Computed values

Q: What does r²SCAN give for O6 Pb2 Ti1 Zr1 in P4/mmm, No. 123 (on the lattice of Ba2ZrTiO6) (remark: doubtful)?
A: The CBM effective mass is 0.84 mₑ.